First-principles data

compound & symmetry & system & method & remark & surface energy γ [J/m2] \\
\hline
HfPtZn intermetallic & Cmcm, #63 & (100)-oriented surface, 8.6 Å thick film & GGA-PBEsol & - & 2.05 \\
La3Ni4Ga2 & C2/m & (010) surface, 4.2 Å film & vdW-DF2 & doubtful: it includes the strain energy of another functional's geometry & 0.74 \\
Si$_{2}$CSn & Fmm2, #42 & (100)-oriented surface, 5.5 Å thick film & vdW-DF2 & doubtful: it includes the strain energy of another functional's geometry & 0.80 \\
V$_{2}$Fe$_{3}$Al intermetallic & P4/mmm, #123 & (101)-oriented surface, 10.8 Å thick film & GGA-PBEsol & - & 3.22 \\